Within MACE-MPA-0 (machine-learned potential), the (101̄1) surface of Mn₂Fe₂Co (R3̄m) (film thickness 8.4 Å) is found to have a surface energy of 2.91 J/m².

Within GGA-PBEsol, the (0001) surface of MnFe₂Ni₂ (R3̄m) (film thickness 12.0 Å) is found to have a surface energy of 2.90 J/m².

Within r2SCAN+SOC, the (100) surface of In₃Al₂AsSb₄ (C2) (film thickness 14.9 Å) (remark: doubtful: it includes the strain energy of another functional's geometry) is found to have a surface energy of 0.74 J/m².

The (101̄0) surface of Cd₅ZnS₂Se₄ (P31m) (film thickness 6.3 Å) was studied in MACE-MPA-0 (machine-learned potential), where its surface energy equals 0.30 J/m².

Within GGA-PBEsol, the (010) surface of Ir₃Zn₂Ga (Cmmm) (film thickness 19.1 Å) is found to have a surface energy of 2.13 J/m².

Within MS-PBEl, the (110) surface of ZrRhCuIn (F4̄3m) (film thickness 11.3 Å) (remark: doubtful: it includes the strain energy of another functional's geometry) is found to have a surface energy of 1.49 J/m².

Within PET-OMAD-S+D3(BJ) (machine-learned potential), the (010) surface of Mg₂CdSe₃ (Cc) (film thickness 19.0 Å) is found to have a surface energy of 0.63 J/m².

Within r2SCAN+SOC, the (100) surface of Ba₈La (I4/mmm) (film thickness 12.6 Å) (remark: doubtful: it includes the strain energy of another functional's geometry) is found to have a surface energy of 0.40 J/m².

Within GGA-PBEsol, the (0001) surface of AuCu2Sn4 (R-3m) (8.9 Å film) is found to have a surface energy of 0.80 J/m².

The (110) surface of VO₂ (Cmcm) (film thickness 4.7 Å) was studied in PET-OMat-S (machine-learned potential), where its surface energy equals 0.47 J/m².

Within r²SCAN, the (100) surface of GaAl₄Sb₅ (I4̄m2) (film thickness 6.5 Å) is found to have a surface energy of 0.67 J/m².

The (10-11) surface of Li2NbF6 (P-31m) (12.5 Å film) was studied in GGA-PBEsol, where its surface energy equals 0.29 J/m².

The (101) surface of TlSe-type TlInTe₂ (film thickness 10.8 Å) was studied in rSCAN (remark: doubtful: it includes the strain energy of another functional's geometry), where its surface energy equals 0.37 J/m².

The (010) surface of Ir2S3 (Pbcn) (6.0 Å film) was studied in r²SCAN, where its surface energy equals 1.38 J/m².

Within HSE, the (100) surface of HfZrCoSi₂ (I4̄m2) (film thickness 7.6 Å) (remark: doubtful: it includes the strain energy of another functional's geometry) is found to have a surface energy of 1.83 J/m².

The (110) surface of CaSiN₂ (I4̄2d) (film thickness 7.4 Å) was studied in PET-OMat-S (machine-learned potential), where its surface energy equals 1.37 J/m².

The (010) surface of NiWO4 (P21/c) (9.3 Å film) was studied in vdW-DF-cx (remark: doubtful: it includes the strain energy of another functional's geometry), where its surface energy equals 1.04 J/m².

Within GGA-PBEsol, the (101) surface of CaTaGe (P4/nmm) (film thickness 10.8 Å) is found to have a surface energy of 1.79 J/m².

Within r2SCAN+D3(BJ)-ATM, the (110) surface of TiNbWAl (P4mm) (film thickness 4.6 Å) is found to have a surface energy of 2.59 J/m².

Within r2SCAN+SOC, the (100) surface of Pt2ZnGa2 (P4/mbm) (13.9 Å film) (remark: doubtful: it includes the strain energy of another functional's geometry) is found to have a surface energy of 1.57 J/m².

The (010) surface of Fr2Zn2Te3 (C2/m) (11.2 Å film) was studied in HSE (remark: doubtful: the cell's symmetry or starting geometry may have kept it from a lower structure), where its surface energy equals 0.12 J/m².

Within GGA-PBEsol, the (001) surface of B-Ta₂O₅ (film thickness 8.1 Å) is found to have a surface energy of 1.63 J/m².

Within PET-OMat-S (machine-learned potential), the (112̄0) surface of ZrNbCGe (P3̄m1) (film thickness 8.1 Å) is found to have a surface energy of 2.04 J/m².

Within HSE12s, the (001) surface of ZrMoGe (Pnma) (16.6 Å film) (remark: doubtful: it includes the strain energy of another functional's geometry) is found to have a surface energy of 2.49 J/m².